* cubic Mn2 W1 [#227]: OFR2 DOS near E_F (about ±0.4 eV) 1.270 states/eV per atom
* hexagonal Sn1 Y1 Zn1 [#194], substitutional cadmium on the tin site (CdSn), 1 of 12 replaced: DFT (LDA) DOS near E_F (about ±0.4 eV) 0.243 states/eV per atom
* Ag5Cu4 [P-3m1], neutral Cu vacancy (next to 3 Ag and 9 Cu), 36-atom cell: DFT-PBEsol DOS near E_F (about ±0.4 eV) 0.289 states/eV per atom
* tetragonal Ag1 Mg1 Se4 Zn2 [#121]: optB88-vdW DOS near E_F (about ±0.4 eV) 0.507 states/eV per atom